crystal  space group  case  method  result
periclase (MgO)  -  H–F defect pair (H(i)–F(O))  PBE0  transition level above valence band (+2/0) 4.08 eV
ordered CdTe0.75S0.25  Pmm2, #25  Li on the Cd site (Li(Cd)), crystallographic site 1b, atomic coordinates (0, 0.5, 0.06)  r2SCAN+rVV10 with HSE06 band edges  transition level above valence band (0/-1) 0.04 eV; transition level below conduction band (0/-1) 1.31 eV